{"compound": "Sc₄Cu₃AgO₈", "space_group": "R3̄m, #166", "method": "GGA-PBEsol", "ScCuO₂–ScAgO₂ mixing energy (R3̄m endmembers as reference) [meV atom⁻¹]": 12.31, "hole effective mass (harmonic mean over directions) [mₑ]": 0.905}